First-principles data

Within DFT-r2SCAN, the (101) face of Zr4CoPd (P4/mcc, #124) (4.1 Å film) is found to have a density of states within about 0.2 eV of the Fermi level of 1.122 states/eV per atom.

Within DFT-PBEsol, the (11-20) face of FePt2Au (R-3m, #166) (4.1 Å film) is found to have a density of states within about 0.2 eV of the Fermi level of 0.804 states/eV per atom, a spin polarisation near the Fermi level of -49.32 % and a largest spin moment on one atom of 3.058 μB.

A slab cut parallel to the (100) plane of BaAgCuSb2 (about 7 Å thick (on the ordered crystal's own axes)) was studied in HISS, where its density of states within about 0.2 eV of the Fermi level equals 0.335 states/eV per atom.

MgZrPdCu (F-43m, #216) was studied in mBEEF, where its density of states within about 0.2 eV of the Fermi level equals 0.753 states/eV per atom and its mean Fermi velocity equals 4.240 10⁵ m/s.

A (10-10) film of Ti4Nb3Pt2 (about 8 Å thick (on the ordered crystal's own axes), with Pd for the outermost Pt) was studied in DFT-PBEsol, where its density of states within about 0.2 eV of the Fermi level equals 0.991 states/eV per atom.

The (001) surface of EuGa (C2/m) (5.2 Å film) was studied in PBEsol+U+SOC, where its density of states within about 0.2 eV of the Fermi level equals 0.810 states/eV per atom, its largest spin moment on one atom equals 6.770 μB and its largest orbital moment on one atom, in size equals 0.036 μB.

The (100) face of CeIr2Ge2 (P4/nmm, #129) (8.4 Å film) was studied in DFT-PBEsol (remark: doubtful), where its density of states within about 0.2 eV of the Fermi level equals 1.172 states/eV per atom.

The (001) surface of Y4PdNi (C2/c) (10.2 Å film) was studied in GAM, where its density of states within about 0.2 eV of the Fermi level equals 1.295 states/eV per atom.

A slab cut parallel to the (100) plane of CaPdNiP2 (about 8 Å thick, with La for the outermost Ca) was studied in DFT-HSE06, where its density of states within about 0.2 eV of the Fermi level equals 0.234 states/eV per atom.

The (100) face of Ti4TaN4 (I4/m, #87) (6.6 Å film) was studied in GAM, where its density of states within about 0.2 eV of the Fermi level equals 0.520 states/eV per atom.

A slab cut parallel to the (100) plane of Sc2PdSi2 (about 13 Å thick (on the ordered crystal's own axes), with Mg for the outermost Sc) was studied in DFT-r2SCAN, where its density of states within about 0.2 eV of the Fermi level equals 0.505 states/eV per atom.

Within r2SCAN+SOC, the (10-10) surface of HfAu2Al (P63/mmc) (3.8 Å film) is found to have a density of states within about 0.2 eV of the Fermi level of 1.046 states/eV per atom.